DFT results

Q: What does GGA-PBEsol give for magnesium hopping between interstitial positions in sinoite (N$_{2}$OSi$_{2}$) (path: the lowest for long-range travel along one line, charge +2) (remark: not checked against measurements)?
A: The lowest principal value of the elastic dipole difference, saddle point minus orientation-averaged ground state (positive = expansive) is 2.1 eV, the intermediate principal value of the saddle-point elastic dipole tensor relative to the orientation-averaged ground state (positive = expansive) is 7.1 eV and the largest eigenvalue of ΔP$_{ij}$ = P$_{ij}$(saddle) − ⟨P$_{ij}$(ground state)⟩ averaged over orientations (positive for lattice expansion) is 13.1 eV.

Task: estimate the optB88-vdW//rev-vdW-DF2 result for the ligand dissociation step on Ir(211) (SiH$_{3}$OC(CF$_{3}$)(CHC(CF$_{3}$)(O))* → hfac* + SiH$_{3}$*) (hfac: hexafluoroacetylacetonate) (remark: the same calculation in rev-vdW-DF2 missed its lab check; it probably has a faster way to split; only an estimate, as no saddle converged; a reactant or product has no intact minimum; further bonds break past the saddle).
Answer: transition-state energy relative to the adsorbed reactant 0.38 eV and apparent activation barrier, referenced to the gas-phase reactant -2.35 eV

Task: estimate the RPBE//rev-vdW-DF2 result for the reaction dmap* + NH3* → Hdmap* + NH2* on Cu(111) (Hdmap: 1-dimethylamino-2-propanol, dmap: 1-dimethylamino-2-propoxide) (remark: not checked against measurements).
Answer: ΔE$_{rxn}$ (species adsorbed separately) 0.59 eV

Q: What does ωB97M-V//ωB97X-D3(BJ) give for the gas-phase reaction Si(CH3)3(OCH3) + Si(O)(OSiH3)3 → Si(CH2)(CH3)2(OCH3) + Si(OH)(OSiH3)3 (second reactant: a molecular model of a non-bridging oxygen, which is an Si-O radical; surface modeled: silica) (remark: not checked against measurements)?
A: The ΔH‡(298 K) relative to separated reactants on the doublet surface is -25.3 kJ mol⁻¹.

Q: What does r²SCAN+rVV10 give for MeSO3H adsorbed on hydroxylated α-Al2O3(0001), with 15.3 bridging OH per nm² (not dissociated, surface concentration 0.73E14 cm-2) (remark: not checked against measurements; at best metastable, as a reacted form is lower in r2SCAN+rVV10)?
A: The energy of adsorption, negative when adsorption is favorable is -0.67 eV.

Task: estimate the PBE0-D3(BJ)//ωB97X-D3(BJ) result for gaseous FeI(CO)3⁺ (quintet, cation of: tricarbonyliodoiron) (remark: a ground state's spin is unsure).
Answer: ΔE(quintet → triplet) excluding zero-point energy 0.20 eV

Task: estimate the r²SCAN+rVV10//PBE0-D3(BJ) result for the gas-phase reaction Mo(CH2CHCH2)4 → Mo(CH2CHCH2)2 + CH2CHCH2CH2CHCH2 (remark: the same calculation in ωB97M-V missed its lab check on main-group barriers; the saddle lies below the separated products; the products need a change of spin).
Answer: activation enthalpy of an individual reaction step at 298 K 127.6 kJ mol⁻¹

Q: What does r2SCAN meta-GGA give for the 34.3° [110] ($\bar{6}$ 6 5)/(1 $\bar{1}$ $\bar{3}$) ATGB in RuAl (CsCl structure) (remark: not checked against measurements)?
A: The grain boundary energy per unit area is 1.76 J m-2.

Q: What does HSE06 + transition-state theory with r²SCAN prefactors give for single hydrogen atom at an oxygen vacancy site in amorphous In-Ga-Zn oxide, cation ratio In:Ga:Zn = 1:1:4 (averaged across sites) (remark: a learned potential made the glass; not checked against measurements; in r2SCAN it would probably ionise first at some sites)?
A: The log10(k/s⁻¹) for the lowest-barrier M–H → hydroxyl conversion at 100 °C, q = +1 is -3.7, the log10(k/s⁻¹) for the lowest-barrier M–H → hydroxyl conversion at 250 °C, q = +1 is 1.1 and the log10(k/s⁻¹) for the lowest-barrier M–H → hydroxyl conversion at 400 °C, q = +1 is 3.8.

Q: What does rev-vdW-DF2 give for SiIN(CH$_{3}$)$_{2}$* on Si-terminated t-MoSi$_{2}$(112) (remark: this method missed its lab check; some starts fell apart, so it may be short-lived)?
A: The formation energy, gas references CH$_{4}$, NH$_{3}$, SiH$_{4}$, HI and H$_{2}$ is -0.62 eV.

Q: What does GGA-PBEsol give for tetragonal (P42/nmc) HfO2 with Al on 6.25% of the cation sites and compensating vacancies on 1.56% of the O sites (clamped to the polar phase's (111) plane at +1% biaxial strain, in its own lowest orientation, one quasi-random Hf30Al2O63 cell) (remark: the same calculation in r2SCAN+rVV10 missed its lab check; the tetragonal cell is distorted, and is tetragonal only on average)?
A: The film energy relative to the polar orthorhombic phase (Pca2_1) film is 26.8 meV per formula unit.

Task: estimate the rev-vdW-DF2 with HSE06 band edges result for an interstitial aluminum atom in ordered Hf$_{0.5}$Zr$_{0.5}$O$_{2}$ (space group Cmmm) (using elemental reference phases for the atomic chemical potentials) (remark: a lower state may be missing; not checked against measurements).
Answer: defect formation energy E^f for a mid-gap Fermi level -2.40 eV and defect charge state q (E$_{F}$ at midgap) 3 e

Q: What does r²SCAN with semicore states give for an O atom (bonded to 1 In and 2 Ga at 1.83 to 2.11 Å) in InGaZnO$_{4}$ (amorphous, low density, 5.53 g/cm³) (melt-quench model no. 5, without defects) (remark: such values missed their lab check; a learned potential made the glass)?
A: The ¹⁷O NMR quadrupolar coupling parameter C_Q is 5.76 MHz.

Q: What does RPBE on rescaled r²SCAN geometries give for interstitial N in TiSi (space group Pnma) (most stable site, N next to 4 Ti and 2 Si, N taken from N2 gas) (remark: not checked against measurements)?
A: The solution energy E$_{sol}$ excluding zero-point energy is 0.90 eV and the heat of solution with the ZPE correction calculated in r2SCAN is 0.91 eV.

Q: What does r²SCAN+rVV10 give for a 6-atom Pt cluster on W(110) (lowest flat-lying form)?
A: The minimum Pt–Pt distance within the cluster is 2.71 angstrom, the nearest-neighbour distance to surface W is 2.52 angstrom, the Bader net charge on the supported cluster (positive = electron-deficient) is -4.38 e, the Hirshfeld-partitioned net spin moment on the supported cluster is 0.0 Bohr magnetons and the E$_{adh}$ (vs. isolated cluster at its as-adsorbed geometry, positive if bound) is 31.41 eV.

Q: What does r2SCAN meta-GGA give for layered hexagonal phase of AlN with a gadolinium cation fraction of 16.7%, constrained to stay flat (wz (0001) in-plane lattice, ε$_{∥}$ = -3%, 1 SQS, Al$_{40}$Gd$_{8}$N$_{48}$) (remark: not checked against measurements)?
A: The film energy relative to the wurtzite-type film is 539.1 meV per formula unit.